Simulation summary

amorphous SiO2 with 4.1×10¹⁴ OH/cm², pentakis(dimethylamido)tantalum adsorbed on a full inhibitor layer of bis(dimethylamino)dimethylsilane (bound by SiMe2(NMe2)2 + H* → SiC4H12N* + C2H7N; 2.1 per nm²), less one molecule per cell,, 1.45 nm² surface unit cell / r2SCAN+rVV10 (remark: one patch of a glass that a learned potential made; the reference layer relaxed to a lower form; the slab has a lower form) / shortest distance from the molecule's H to the surface's Si: 2.74 Å / height of the precursor's Ta above the undisturbed layer's top heavy atom: 1.0 Å / net Bader charge of the adsorbed molecule: 0.02 e